1. Sn3GeO8 (Immm): hybrid DFT (HSE06) mixing energy relative to GeO2 and SnO2 in the P42/mnm structure 35.03 meV atom⁻¹